Computed values

DFT (r2SCAN) gives a Zn atom (bonded to 4 O at 1.98 to 2.04 Å) in amorphous oxide of In and Zn in the atomic ratio 1:3 (quenched structure 5, no defects) (remark: such values missed their lab check; a learned potential made the glass; the sign means little, as η is near 1) a ⁶⁷Zn C_Q of -15.2 MHz and an EFG asymmetry parameter η of 0.92.
r2SCAN on r2SCAN+rVV10 geometries gives the reaction Si-O + H2O → Si-OH + H-O of one molecule with one Si-O bond in amorphous TiSi2O6 (at one 1.61 Å bond picked as typical, with the attacked Si bonded to 4 O, and the leaving O to 2 Si at an angle of 155° to the bond) (remark: barely checked against measurements; a learned potential made the glass; other bonds change too; probably about 0.2 eV too low, to judge by coupled cluster on molecules; the search is unsure in glasses with a metal; includes the molecule's move from another atom, where it may react more easily) a ΔE‡ relative to the molecule's lowest minimum beside the bond of 1.75 eV.
DFT (r2SCAN) gives an O atom (bonded to 1 In and 2 Ga; 3.98 Å from the defect) at interstitial H (charge -1; as a hydroxyl; nearest metals Zn at 2.4 Å, Zn at 2.4 Å, Zn at 2.4 Å, Ga at 2.6 Å and In at 2.7 Å) in a-InGaZnO (In:Ga:Zn = 1:3:2) (remark: not checked against measurements; a learned potential made the glass; metals trap two of the electrons, and in HSE06 such forms are almost never as stable as charge +1; includes a lasting rearrangement of the glass; without the cell's charged background, about 0.2 eV higher per unit of positive charge; with the core hole its sign may differ) a ΔE_B(O 1s, initial state) with respect to the pristine-film O average of 0.12 eV and an initial-state chemical shift of the O 1s XPS binding energy from the same atom's defect-free value of -0.33 eV.
rev-vdW-DF2 predicts that an ordered monolayer of the alkyne C14H26 (R-C≡CH → RCC* + ½ H2, R = dodecyl) on pristine (110) facet of Ta (5.21 molecules/nm², 2 per cell) (remark: this kind of calculation missed its lab check; such tilts were far too large) has an average tail tilt angle from the surface normal of 22 degrees.
PBEsol (partly with r2SCAN force constants) + T-matrix predicts that Se(N) in w-AlN (charge state +1) (remark: not checked against measurements; the defect's scattering is probably a little low; a charged defect's resonance can depend on the cell's size) has a lowest resonant phonon-scattering frequency, sharp or broad, from the scattering phase shifts of 3.6 THz.
rev-vdW-DF2 predicts that the band of the antisymmetric deformation of CH3 bonded to Si (4 modes per cell) at the reacting site after the step O-H* + SiMe3(OMe) → O-SiMe2(OMe)* + CH4 on α-cristobalite SiO2(101) with 4.9 single silanols per nm² (1.6 nm² cell) (remark: such values missed their lab check in r2SCAN+rVV10; the product may have lower forms) has an intensity-weighted average harmonic wavenumber of 1404 cm-1.
DFT (r2SCAN) predicts that the N(O)-N(O) associate in hexagonal La₂O₃ (charge +2, at a 6-fold site of O and a 4-fold site of O, Cs symmetry, local vibrational mode: the only one, mainly a stretch of N-N) has a mode kinetic energy fraction on the second of the defect's two N atoms of 0.51, a proportion of the vibrational mode's kinetic energy carried by one atom of the defect's nitrogen pair of 0.49 and an angle of the mode eigenvector to the crystallographic c axis at the second of the defect's two nitrogen atoms of 56 degrees.
rev-vdW-DF2 predicts that CH3CH2O adsorbed on Ir(111) precovered with 2.5 Me-amd per nm² (1.61 nm² cell, Me-amd: N,N'-dimethylacetamidinate) (remark: this method missed its lab check on clean surfaces; the clean surface's cell may differ in width) has an E_ads − E_ads(clean surface), positive if weaker of 0.03 eV.
r2SCAN+rVV10 gives the band of the antisymmetric Ti-Cl stretch of Cl bonded to Rh and Ti (one mode per cell) at the reacting site after the step TiCl3* → TiCl2* + Cl* (earlier: TiCl4 dissociates at its bond to Cl) on pristine Rh(111) slab (in-plane cell area of 1.0 nm²) (remark: such values missed their lab check in r2SCAN+rVV10; the product may have lower forms) a harmonic normal-mode frequency of 389 cm-1.
DFT (r2SCAN) predicts that an O atom (bonded to 2 In and 2 Zn at 1.92 to 2.28 Å) in a-InGaZnO (In:Ga:Zn = 2:1:3) (quenched structure 3, no defects) (remark: such values missed their lab check; a learned potential made the glass) has an oxygen-17 quadrupolar coupling C_Q of 1.69 MHz and an EFG asymmetry parameter η of 0.63.
DFT (r2SCAN) predicts that a Zn atom (with a share of the trapped electrons; neighbours O at 1.91, 1.93 and 2.45 Å; nearest metal Ga at 2.39 Å; 2.9 Å from the defect) at interstitial H (charge -1; as a hydroxyl; nearest metals Ga at 2.5 Å, Zn at 2.6 Å, Ga at 2.7 Å, Zn at 2.7 Å and Zn at 2.9 Å) in amorphous oxide of Ga and Zn in the atomic ratio 2:1 (remark: such values missed their lab check; a learned potential made the glass; metals trap two of the electrons; includes a lasting rearrangement of the glass) has a ⁶⁷Zn C_Q of 44.1 MHz and an EFG asymmetry parameter η of 0.29.
r2SCAN molecular dynamics predicts that the recoil ejection of AlF from the surface of initially clean Al(110) with 6.7 F atoms added per nm² (collective kick of the AlF unit (shared ligands in) along the surface normal, outward, 7 Al–Al and 1 F–Al bonds to the surface, Al at −3.85 Å relative to the highest atom, 0.90 nm² cell, 0 K, one 4.446 eV trajectory) has a peak force opposing AlF ejection of 3.08 eV/Å, a vertical displacement of AlF at maximum force of 1.01 Å, a θ of ejected AlF (from the normal, on clearing the surface) of 9 degrees, an E_trans,∥(AlF) on clearing the surface of 0.00 eV, a ro-vibrational KE of AlF upon detachment from the surface of 0.01 eV and an E_kin of the slab at the instant the ejected AlF clears the surface of 0.61 eV.